[r2SCAN on HSE06 geometries] zinc-blende carborundum, Ag dopant on a Si site, 3C polytype, charge -2, spin 1/2, about C3v symmetry, nucleus: C with 4 Si at 1.87 to 1.91 Å, 2.9 Å from the atom with the most spin, mean of 3 alike: ∫(ρ↑ − ρ↓) dV over the atom's Voronoi cell = 0.033 electrons
[PBEsol on HSE06 geometries] monoclinic HfO2 (P21/c), In on Hf's site next to interstitial H, charge -1, spin 1/2, about C1 symmetry, nucleus: Hf with 7 O at 2.04 to 2.26 Å, 5.65 Å from the atom with the most spin (remark: this charge is never the stable one): ∫(ρ↑ − ρ↓) dV over the atom's Voronoi cell = 0.013 electrons